Nb2Mo2O11 [C2] by DFT (r2SCAN) → average volume per atom 14.1 Å³ per atom